DFT results

We ran r2SCAN+rVV10 on an SnS-type monolayer of SnGeSe2 (Ge and Se above, Sn and Se below) (uniform polarization reversal at fixed lattice, s is the path length over all atoms) (remark: not checked against measurements) and found that its energy change from the start of the path to s = 0.18 Å is 42.0 meV per 4-atom cell, its energy change from the start of the path to s = 0.4 Å is 132.3 meV per 4-atom cell, its energy change from the start of the path to s = 0.64 Å is 134.0 meV per 4-atom cell, its energy change from the start of the path to s = 0.84 Å is 146.0 meV per 4-atom cell, its energy change from the start of the path to s = 1.02 Å is 217.2 meV per 4-atom cell and its energy change from the start of the path to s = 1.25 Å is 288.3 meV per 4-atom cell.